DFT results

Compound, System, Method, Remark, Molecular adsorption energy (negative if bound) [eV]
non-crystalline SiO₂ with 4.1 surface OH groups per square nanometer, "ethanethiol adsorbed, 1.45 nm² supercell", optB88-vdW//r²SCAN+rVV10, not checked against measurements; one patch of a glass that a learned potential made; the slab has a lower form, -0.97